1. MoS2Se2W (P3m1), at 0.5 GPa: PBE+D3(BJ) hole mass (harmonic mean over directions) 0.768 m_e
2. I2SSb2Se (Pmn21), ε_[010] = -2.4%, uniaxial: PBE+D4 hole mass (harmonic mean over directions) 0.956 m_e
3. Al4GaN6Y (Cm), (100) biaxial strain, ε = +4.5%: DFT-PBEsol hole mass (harmonic mean over directions) 1.290 m_e, energy relative to the unstrained cell 35.86 meV/atom, mean in-plane stress, positive in tension 9.611 GPa
4. B2 FNa: DFT (r2SCAN) hole mass (harmonic mean over directions) 2.532 m_e
5. InAlPAs (R3m), -1.5% biaxial strain in the (0001) plane: DFT (LDA) hole mass (harmonic mean over directions) 0.141 m_e, energy relative to the unstrained cell 5.076 meV/atom, mean in-plane stress, positive in tension -2.349 GPa
6. Cd3SSe2 (R3), (0001) biaxial strain, ε = +1%: DFT-PBEsol hole mass (harmonic mean over directions) 0.194 m_e, energy relative to the unstrained cell 1.188 meV/atom, mean in-plane stress, positive in tension 0.842 GPa
7. SrSbFeMnO6 (R3): DFT-PBE (remark: doubtful: the gap is so narrow that the bands may be inverted) hole mass (harmonic mean over directions) 0.876 m_e
8. BaHf2O6Sn (Pmm2), (001) biaxial strain, ε = +0.8%: DFT (r2SCAN) (remark: doubtful) hole mass (harmonic mean over directions) 2.063 m_e
9. fluorite SrCl2 (Fm-3m), on the lattice of BaCl2: DFT-PBE hole mass (harmonic mean over directions) 1.334 m_e
10. Ba3O8SrZr2 (Amm2): DFT-PBE (remark: doubtful) hole mass (harmonic mean over directions) 2.018 m_e
11. MoSSe, 2D slab: DFT (r2SCAN) hole mass (harmonic mean over directions) 3.405 m_e
12. Ga2InLuO6 (P-3m1): DFT-PBEsol hole mass (harmonic mean over directions) 1.991 m_e
13. sinoite (N2OSi2), ε_[100] = +2%, uniaxial: SCAN hole mass (harmonic mean over directions) 2.027 m_e
14. MoO12W3 (P4): DFT-PBE (remark: doubtful) hole mass (harmonic mean over directions) 2.543 m_e
15. Ba3HfO9Ti2 (Amm2), +2% uniaxial deformation along [001], cell otherwise fixed: DFT-PBE (remark: doubtful) hole mass (harmonic mean over directions) 1.666 m_e
16. cubic AlF3: DFT-PBEsol (remark: doubtful) hole mass (harmonic mean over directions) 2.234 m_e